compound	space group	system	method	result
Ta₃WRu₂(001)	Imma	film thickness 13.4 Å	DFT-HSE06	computed band gap 0.00 eV
Pd₃Se₄	I4₁/amd	-	DFT-r2SCAN	density of states within about 0.4 eV of the Fermi level 0.493 states/eV per atom